crystal, symmetry, system, method, work function φ [eV]
Sc2NiSi(100) slab, #11, no spin, r2SCAN+rVV10, 3.33